Calculated properties

With HSE06 on r²SCAN geometries, we obtain for an In atom (bonded to 4 O; 3.34 Å from the defect) at interstitial H (charge -1; as a hydroxyl; nearest metals Zn at 2.4 Å, Zn at 2.5 Å, Zn at 2.7 Å, In at 3.2 Å and Ga at 3.3 Å) in a-InGaZnO4 (low density, 5.53 g/cc) (remark: such values missed their lab check, which had only other elements; a learned potential made the glass; it may ionize in a larger cell; metals trap two of the electrons, and in HSE06 such forms are almost never as stable as charge +1; includes a lasting rearrangement of the glass) a quadrupole coupling C_Q of ¹¹⁵In of -302 MHz.
Calculations on the reaction H2S(g) → SH* + H* (dissociative adsorption) at two atoms of one trimer (bare As and bare As) on clean InAs (111)B substrate with the (2×2) surface structure (1.92 nm² cell) with HSE06-D3(BJ)//r²SCAN+rVV10 (remark: r2SCAN+rVV10 missed its lab check on barriers) yield an activation barrier (from the adsorbed state) of 1.73 eV, a transition-state energy (relative to the separated reactants) of 1.40 eV and an overall barrier (largest rise from any state to a later one) of 1.73 eV.